Simulation summary

PBE+D3 run on Al4Mg3N8Zn3 (No. 5) (remark: doubtful: it includes the strain energy of another functional's geometry) finished: mixing enthalpy with respect to C2/c Mg3Al2N4 and C2/c Zn3Al2N4 = 21.61 meV atom⁻¹